compound & system & method & remark & result \\
\hline
zinc-blende aluminum antimonide & Y substituting for Al (YAl) & r²SCAN+rVV10 & this charge state isn't settled & distance from the Y atom to its nearest neighbour, Sb (charge 0) 2.93 Å; displacement of the Y atom from the lattice site (charge 0) 2.00 Å; distance from the Y atom to its nearest neighbour, Al (charge -1) 2.91 Å; displacement of the Y atom from the lattice site (charge -1) 2.28 Å \\
zinc-blende indium antimonide & Y substituting for In (YIn) & DD-RSH-CAM & - & distance from the Y atom to its nearest neighbour, Sb (charge 0) 2.92 Å; displacement of the Y atom from the lattice site (charge 0) 0.19 Å \\